Q: What does optB88-vdW//rev-vdW-DF2 give for CH3 adsorbed on Si-terminated IrSi(011) (axes b < a < c) precovered with 3.2 (Cp) per nm² (1.57 nm² cell) (remark: the same calculation in rev-vdW-DF2 missed its lab check on clean surfaces)?
A: The binding energy to the surface (negative if bound) is -2.30 eV.

Task: estimate the rev-vdW-DF2//r2SCAN+rVV10 result for the reaction O(g) → O(surface) on O-covered NiAl(110) at a coverage of 8.7 O atoms/nm², starting from the clean surface (0.92 nm² cell) (remark: r2SCAN+rVV10 missed its lab check; a rebuilt layer, which a real surface needn't reach; r2SCAN+rVV10's magnetism here may be an artefact).
Answer: coverage-averaged reaction energy, 0 → this coverage -6.80 eV

Q: What does ωB97X-D3(BJ) give for gaseous NiCl2(cod)⁻ (doublet, anion of: dichloro(1,5-cyclooctadiene)nickel)?
A: The center–ligand internuclear distance R(Ni–Cl) is 2.321 Å, the min. Ni-C distance (centre to ligand) is 2.118 Å, the maximum centre-to-ligand Ni–C distance is 2.176 Å, the angle subtended at Ni by two Cl atoms is 113 ° and the Cl-Ni-cod angle is 124 degrees.

Q: What does r2SCAN-D4/SMD//B3LYP-D4 give for the Si–N bond-breaking reaction between HF2⁻ and a cluster mimicking silicon nitride (Si(NH2)2F-NHSiH3) under aqueous conditions (3 further explicit waters, etchant at 1 mol/L, associative path) (remark: this method missed its lab check)?
A: The ΔG of the reactant complex vs. separated reactants (25 °C) is 14.4 kJ mol⁻¹, the first transition-state free energy referenced to the reactants at infinite separation (silicon–fluorine bond formation, 25 °C) is 32.2 kJ mol⁻¹, the relative Gibbs energy of intermediate 1 (adduct, 25 °C, separated reactants = 0) is -41.8 kJ mol⁻¹, the G(TS2) − ΣG(isolated reactants) for the Si–F bond-forming step at 25 °C is 9.0 kJ mol⁻¹, the relative free energy at 25 °C of the adduct formed as the second intermediate, with the sum of the isolated reactants set to zero is -23.9 kJ mol⁻¹ and the free energy of the H-transfer transition state TS3 relative to the isolated reactants at 25 °C is -11.1 kJ mol⁻¹.

Q: What does a collision-limit estimate on r2SCAN-D4//PBE0-D3(BJ) give for the gas-phase reaction LaCl3(NCMe) → LaCl3 + MeCN (NCMe: acetonitrile) (remark: not checked against measurements)?
A: The log10 of an upper bound on the high-pressure rate constant in s⁻¹ at 200 °C is 5.4, the log10 of an upper bound on the high-pressure rate constant in s⁻¹ at 300 °C is 7.4 and the log10 of an upper bound on the high-pressure rate constant in s⁻¹ at 400 °C is 8.8.

Task: estimate the transition-state theory on r2SCAN-D4//PBE0-D3(BJ) result for the gas-phase reaction AlCl2(O2CH) → AlHCl2 + CO2 (remark: not checked against measurements; the saddle lies below the separated products).
Answer: base-10 logarithm of the high-pressure limiting rate constant (in s⁻¹) at 200 °C -5.6, base-10 logarithm of the high-pressure limiting rate constant (in s⁻¹) at 300 °C -2.2 and base-10 logarithm of the high-pressure limiting rate constant (in s⁻¹) at 400 °C 0.2

Q: What does ωB97X-D3(BJ) give for gaseous Hf(CH2Ph)Cl3⁻ (doublet, rearranged, anion of: (benzyl)trichlorohafnium)?
A: The minimum internuclear distance r_min(Hf–C) is 2.273 Å and the minimum internuclear distance r_min(Hf–Cl) is 2.401 Å.

Q: What does harmonic transition-state theory on rev-vdW-DF2 give for the reaction cyclo[C(C(CH)(CH3))CHCHC(CH3)(O)CHCH]* + O* → cyclo[C(C(CH)(CH3))CCHC(CH3)(O)CHCH]* + OH* on Ru(10-11) (remark: this method missed its lab check on barriers)?
A: The log10 of the forward reaction rate per site in s⁻¹ at unit coverages and 200 °C is -2.0, the log10 of the forward reaction rate per site in s⁻¹ at unit coverages and 300 °C is 0.6, the log10 of the forward reaction rate per site in s⁻¹ at unit coverages and 400 °C is 2.4 and the log10(k_rev/s⁻¹) at 300 °C, per site at unit coverages is 1.4.

Task: estimate the RPBE at r2SCAN's lattice result for boron incorporated on the silicon sublattice next to hydrogen at an interstitial site in β-Si3N4 in P63/m (charge 0, C1 symmetry).
Answer: length of the defect's H-N bond 1.030 Å, H···N distance from the defect H atom to the nearest acceptor it points toward 1.835 Å and mean B–N distance (defect B to 3 N neighbours) 1.505 Å

Q: What does HSE06 + Boltzmann transport with a constant mean free path give for rock-salt YSe in Fm-3m (r2SCAN structure) (remark: the same calculation in r2SCAN missed its lab check; the lattice has imaginary phonons at 295 K in one or more functionals)?
A: The ordinary Hall effect (OHE) coefficient at 295 K (weak field, negative for electrons) is -2.32 ×10⁻¹⁰ m³/C.

Task: estimate the binary-encounter-Bethe (BEB) theory on Hartree-Fock orbitals with an ωB97M-V threshold result for gaseous MoCp2Cl2 (name: dichlorobis(cyclopentadienyl)molybdenum) (remark: not checked against measurements; Hartree-Fock's electronic state may differ from DFT's).
Answer: peak total electron-impact ionisation cross-section 32.9 Å² and electron energy at the ionization cross section maximum 72 eV

Task: estimate the optB88-vdW//rev-vdW-DF2 result for the reaction RhCp(CO)* → Rh(Cp)* + CO* on Rh(111) (remark: this method puts whole depositions too far uphill).
Answer: energy of reaction with all species adsorbed separately -0.04 eV